Calculated properties

the reaction cyclo[CCCCHCHCH]* → CCHCHCHCC* on Si-terminated tetragonal WSi2(112) by r2SCAN+rVV10//rev-vdW-DF2 (remark: the same calculation in rev-vdW-DF2 missed its lab check; the barrier may be too low, as DFT didn't follow the whole path) → energy barrier for the surface reaction from the adsorbed initial state 3.08 eV
the reaction Al(CH3)* → Al* + CH3* on Al/Rh-terminated RhAl(110) by optB88-vdW//rev-vdW-DF2 (remark: the same calculation in rev-vdW-DF2 missed its lab check) → energy barrier for the surface reaction from the adsorbed initial state 1.47 eV
decomposition of adsorbed CHCHCHCHCCH to adsorbed CHCHCHCCH and adsorbed CH on Al-terminated θ-CuAl2(001) by RPBE//rev-vdW-DF2 (remark: the surface itself rearranges) → energy barrier for the surface reaction from the adsorbed initial state 1.18 eV
elementary step CCCC* → CCC* + C* on Mo3Si(110) with Si termination by RPBE//rev-vdW-DF2 → energy barrier for the surface reaction from the adsorbed initial state 1.68 eV
dissociation of adsorbed SiFI2 into adsorbed SiFI and I on the Ni/Si-terminated NiSi(111) surface by rev-vdW-DF2 (remark: this method missed its lab check) → energy barrier for the surface reaction from the adsorbed initial state 0.09 eV
loss of one H atom from adsorbed Mo(CH2CHCHCH2) to the Mo(110) surface, leaving Mo(CH2CHCCH2)* and H* by RPBE//rev-vdW-DF2 → energy barrier for the surface reaction from the adsorbed initial state 0.88 eV
reaction Ru(MeCp)* → Ru* + (MeCp)* on Ru(0001) by rev-vdW-DF2 (remark: this method missed its lab check; DFT didn't follow the whole path) → energy barrier for the surface reaction from the adsorbed initial state 0.76 eV
breakup of surface-bound SiClF3 into surface-bound SiClF2 and F fragments on (021)-oriented, Si-terminated C49 TiSi2 (crystal axes chosen so that a < c < b) by rev-vdW-DF2 (remark: this method missed its lab check; DFT didn't follow the whole path) → energy barrier for the surface reaction from the adsorbed initial state 0.53 eV, transition-state energy relative to the gas-phase reactant 0.29 eV
reaction Ti(N(CH3)2)(NH3)* → Ti(HN(CH3)2)(NH2)* on N/Ti-terminated TiN(100) by r2SCAN+rVV10//rev-vdW-DF2 (remark: the same calculation in rev-vdW-DF2 missed its lab check) → energy barrier for the surface reaction from the adsorbed initial state 1.17 eV
dissociation step MoO(HCl)(NH2)Cl2(ad) → MoO(NH2)Cl2(ad) + HCl(ad) on β-Mo2N(001) with mixed Mo/N termination by rev-vdW-DF2 (remark: this method missed its lab check; the saddle is mainly another motion than the bond's breaking) → energy barrier for the surface reaction from the adsorbed initial state 0.71 eV
decomposition of adsorbed Al(CH3CH(CH2)CH3)F to surface-bound Al(CH3CH(CH2)CH3) and an adsorbed fluorine atom on the Al/Ni-terminated (110) surface of NiAl by optB88-vdW//rev-vdW-DF2 (remark: the same calculation in rev-vdW-DF2 missed its lab check; the top lies below the separated reactants or products) → energy barrier for the surface reaction from the adsorbed initial state 0.67 eV
surface reaction CCCCC(ads) → CCCC(ads) + C(ads) on Si-terminated IrSi(011) (lattice constants b < a < c) by optB88-vdW//rev-vdW-DF2 (remark: the same calculation in rev-vdW-DF2 missed its lab check) → energy barrier for the surface reaction from the adsorbed initial state 1.24 eV
CCCC(a) → CCC(a) + C(a), CoAl(110), Al/Co termination by optB88-vdW//rev-vdW-DF2 (remark: the same calculation in rev-vdW-DF2 missed its lab check) → energy barrier for the surface reaction from the adsorbed initial state 1.58 eV
reaction Rh(C2H4)2(acac)* → Rh(C2H4)(acac)* + C2H4* on Rh(111), acac: acetylacetonate by RPBE//rev-vdW-DF2 (remark: it probably has a faster way to split; DFT didn't follow the whole path; the reactant is unbound in this method, so this means little) → energy barrier for the surface reaction from the adsorbed initial state 0.51 eV
the reaction SiH2OCH(CH2N(CH3)2)(CH3)* → SiHOCH(CH2N(CH3)2)(CH3)* + H* on Ni-terminated δ-Ni2Si(100) (axes b < a < c) by RPBE//rev-vdW-DF2 → energy barrier for the surface reaction from the adsorbed initial state 0.43 eV
the reaction NH* → H* + N* on Si-terminated PtSi(011) (axes b < a < c) by optB88-vdW//rev-vdW-DF2 (remark: the same calculation in rev-vdW-DF2 missed its lab check; the surface itself rearranges) → energy barrier for the surface reaction from the adsorbed initial state 1.87 eV
reaction Al(CH3CH(CH2)CH3)2(N(CH3)2)* → Al(CH3CH(CH2)CH3)2* + N(CH3)2* on Al-terminated Al3Ta(110) by r2SCAN+rVV10//rev-vdW-DF2 (remark: the same calculation in rev-vdW-DF2 missed its lab check) → energy barrier for the surface reaction from the adsorbed initial state 0.81 eV, transition-state energy relative to the gas-phase reactant -1.47 eV
loss of one H atom from adsorbed CH3CH(CH3)OH to the W(110) surface, leaving CH3C(CH3)OH* and H* by r2SCAN+rVV10//rev-vdW-DF2 (remark: the same calculation in rev-vdW-DF2 missed its lab check) → energy barrier for the surface reaction from the adsorbed initial state 0.83 eV, transition-state energy relative to the gas-phase reactant -0.38 eV
the reaction HCO* → CH* + O* on Ir(211) by rev-vdW-DF2 (remark: this method missed its lab check) → energy barrier for the surface reaction from the adsorbed initial state 1.03 eV
the reaction Ta(NH3)Cl2* → Ta(NH2)Cl2* + H* on N-terminated ε-TaN(10-11) by optB88-vdW//rev-vdW-DF2 (remark: the same calculation in rev-vdW-DF2 missed its lab check) → energy barrier for the surface reaction from the adsorbed initial state 0.74 eV
the reaction CH3CH2CHC* → CH3CHCHC* + H* on Al/Sc-terminated Al3Sc(111) by RPBE//rev-vdW-DF2 → energy barrier for the surface reaction from the adsorbed initial state 0.86 eV
reaction AlCpI* → AlI* + (Cp)* on Al-terminated γ-TiAl(110) by optB88-vdW//rev-vdW-DF2 (remark: the same calculation in rev-vdW-DF2 missed its lab check) → energy barrier for the surface reaction from the adsorbed initial state 0.37 eV
the reaction CH3CH2I* → C2H5* + I* on Ni(111) by rev-vdW-DF2 (remark: this method missed its lab check; only an estimate, as no saddle converged) → energy barrier for the surface reaction from the adsorbed initial state 0.51 eV, transition-state energy relative to the gas-phase reactant -0.59 eV
surface reaction SiI2OC(CH3)(CHC(CH3)(O))(ads) → acac(ads) + SiI2(ads) on MnP-type RhSi(011) with Si termination (lattice parameters b < a < c), acac: acetylacetonate by rev-vdW-DF2 (remark: this method missed its lab check) → energy barrier for the surface reaction from the adsorbed initial state 1.30 eV
the reaction cyclo[C(CH3)(SiH)CHCHCHCH]* → (MeCp)* + SiH* on Sc/Si-terminated ScSi(010) (axes c < a < b) by optB88-vdW//rev-vdW-DF2 (remark: the same calculation in rev-vdW-DF2 missed its lab check; the program warned about an electronic state) → energy barrier for the surface reaction from the adsorbed initial state 0.27 eV
reaction C6H6* → cyclo[CCHCHCHCHCH]* + H* on Ru/Si-terminated CsCl-type RuSi(110) by RPBE//rev-vdW-DF2 (remark: the barrier may be too low, as DFT didn't follow the whole path; the reactant is unbound in this method, so this means little) → energy barrier for the surface reaction from the adsorbed initial state 0.89 eV
loss of one I atom from adsorbed CH3CHI to the Cu(111) surface, leaving CH3CH* and I* by RPBE//rev-vdW-DF2 → energy barrier for the surface reaction from the adsorbed initial state 0.15 eV
the reaction AlHI* → AlI* + H* on Al-terminated Al3Ti(110) by r2SCAN+rVV10//rev-vdW-DF2 (remark: the same calculation in rev-vdW-DF2 missed its lab check) → energy barrier for the surface reaction from the adsorbed initial state 0.41 eV
surface decomposition of RuCl2(CO)2* to RuCl(CO)2* + Cl* on the Al termination of RuAl(100) by r2SCAN+rVV10//rev-vdW-DF2 (remark: the same calculation in rev-vdW-DF2 missed its lab check; the barrier may be too low, as DFT didn't follow the whole path) → energy barrier for the surface reaction from the adsorbed initial state 0.37 eV